First-principles data

willemite-II silicon nitride, C$_{N}$, 1 of 16 replaced
functional: r²SCAN+rVV10
total magnetization of the cell: 1 μB
largest single-site spin moment (m$_{max}$): 0.383 μB

Ta$_2$NbN$_3$ (space group P-62c)
functional: PBE
density of electronic states g(E) within roughly 0.4 eV on either side of the Fermi level: 0.117 states/eV per atom
G$_{VRH}$: 178.8 GPa
Hill Young's modulus E$_H$: 447.1 GPa
elastic tensor component C$_{11}$: 516.2 GPa
elastic tensor component C$_{12}$: 208.0 GPa
elastic tensor component C$_{13}$: 150.1 GPa

Bi$_2$O$_2$Se (bismuth oxyselenide) (space group I4/mmm), (101) face, 3.7 Å thin film
functional: PBEsol
⟨d$_{NN}$⟩: 2.272 Å
separation of the film's two opposite outermost atomic planes: 1.953 Å
shortest nearest-neighbor distance: 2.108 Å

(11-20)-oriented MgHg$_2$S$_2$Se surface (space group P3m1), 8.4 Å thin film
functional: HSE06
ionization potential (IP): 6.30 eV